Computed values

Formula & Case & Theory & Remark & Log10 of the uptake rate on Mo(110) over that on fluorinated SiO2 (150 °C) & Log10 of the uptake rate on Mo(110) over that on fluorinated SiO2 (250 °C) & Log10 of the uptake rate on Mo(110) over that on fluorinated SiO2 (350 °C) \\
\hline
bare Mo(110) versus amorphous SiO2 with 4.1 F per nm² & initial uptake of Mo(CO)6 with no inhibitor, p_precursor = 10 Pa & transition-state theory on rev-vdW-DF2//r2SCAN+rVV10 (no better than guessing on published processes) & this method missed its lab check on sticking probabilities; first steps on ideal surfaces, not a film's selectivity; one patch of a glass that a learned potential made; the slab has a lower form; this approach missed its lab check on selectivity; uptake on Mo(110) may be too high; uptake on fluorinated SiO2 may be too low & 17.0 & 14.3 & 12.4 \\